Simulation summary

formula	space group	method	states at the Fermi level [per eV per atom]
UMnRbS3	Cmcm, no. 63	r²SCAN+rVV10	0.21
CuMg6ZnO8	P4/mmm	r²SCAN+U	0.041
Zn6Eu11As12	C2/m, no. 12	r²SCAN+rVV10	0.21
Pd3RhBa2Sb4	P-4m2, no. 115	r²SCAN	0.56
PtPd2Ir	P4mm, no. 99	r²SCAN	1.43
Ta4C3	C2/m, no. 12	r²SCAN	0.33
ReMgSr2O6	I4/m, no. 87	r²SCAN	0.36
Zn4Au3MgLa2	P-4m2, no. 115	r²SCAN	0.59
BiGaMg2	P4/mmm, no. 123	r²SCAN	0.30
InPt2Dy	P6_3/mmc, no. 194	r²SCAN	0.53
AlGaY2Ge	Pmmn, no. 59	r²SCAN	0.34
Au3Ca5	I4/mcm, no. 140	r²SCAN	0.56